DFT results

Crystal & System & Functional & Remark & Transition-state energy (relative to the separated reactants) [eV] & Activation barrier (from the adsorbed state) [eV] \\
\hline
amorphous SiO2 with 4.1 OH per 100 Å² of surface & reaction O-[C3H9Si]* + HfCp2Me2 → O-Hf(C5H5)2Me* + [C3H9Si]Me (HfCp2Me2 = bis(cyclopentadienyl)dimethylhafnium) at a full inhibitor layer of (dimethylamino)trimethylsilane (bound by SiMe3(NMe2) + H* → SiC3H9* + C2H7N; 2.8 per nm²), surface cell area 1.45 nm² & HSE06-D3(BJ)//r2SCAN+rVV10 & not checked against measurements; a higher saddle may lie on the way; from a constrained structure, not a true saddle; one patch of a glass that a learned potential made; the slab has a lower form & 2.49 & 3.14 \\